Computed values

According to HSE, Ca2VO4 (Fd-3m) (remark: the magnetic order is undecided) has a net moment of 0.0 μB per atom.
According to r²SCAN, Sc3AlB4 (Pmmm) has a net moment of 0.0 μB per atom.
According to r²SCAN, CaCdSi2P4 (I-4) has a net moment of 0.0 μB per atom.
According to r²SCAN, Ni8Pd3As4 (Fm-3m) has a net moment of 0.0 μB per atom.
According to r²SCAN, cubic perovskite KOsO3 has a net moment of 0.0 μB per atom.
According to r²SCAN, Hf3Si (Cmcm) has a net moment of 0.0 μB per atom.
At the HSE level, Cd2OS (Pna21) shows a net moment of 0.0 μB per atom.
At the HSE06+D3 level, CdIn2S4 (cadmium indium sulfide) (P-3m1) shows a net moment of 0.0 μB per atom.
According to r²SCAN, RbInTe2 (I4/mcm) has a net moment of 0.0 μB per atom.
According to r²SCAN, ordered Ge0.1875Si0.8125 (P1) has a net moment of 0.0 μB per atom.
According to r²SCAN, Sc2Ti3Si4 (P21/c) has a net moment of 0.0 μB per atom.
According to r²SCAN, Ce6ScO12 (R-3) (remark: the magnetic order is undecided) has a net moment of 0.2 μB per atom.